Computed values

## spinel Y2MgTe4
HSE06 hybrid DFT results
E_form: -1.49 eV atom⁻¹

## La2InGe2 [P4/mbm, no. 127]
r²SCAN+rVV10 results
E_form: -0.88 eV atom⁻¹

## Hf6RuSb2 [P-62m, no. 189]
r2SCAN meta-GGA results
E_form: -0.55 eV atom⁻¹

## BaAgBiSe3 [P21/m, no. 11]
r²SCAN+rVV10 results
E_form: -1.03 eV atom⁻¹

## Li2CdSnS4 [I-42m, no. 121]
r²SCAN+rVV10 results
E_form: -1.01 eV atom⁻¹

## Sc2Cu5Zn2Ga [R-3m, no. 166], treated as non-magnetic
r2SCAN meta-GGA results
E_form: -0.26 eV atom⁻¹

## Na2Zn11Mo12O48 [P1, no. 1]
HSE06 hybrid DFT results
E_form: -1.86 eV atom⁻¹

## Nb2AuAl3 [P4/mmm, no. 123]
r2SCAN meta-GGA results
E_form: -0.33 eV atom⁻¹

## Ti2In [P-3m1, no. 164]
r2SCAN meta-GGA results
E_form: -0.22 eV atom⁻¹

## Pd7AuAs2 [I4/mmm, no. 139]
r2SCAN meta-GGA results
E_form: -0.29 eV atom⁻¹

## LaPd4Te2 [P42/mnm, no. 136]
r2SCAN meta-GGA results
E_form: -0.81 eV atom⁻¹

## Sr2AuN [Cmcm, no. 63]
r2SCAN meta-GGA results
E_form: -0.75 eV atom⁻¹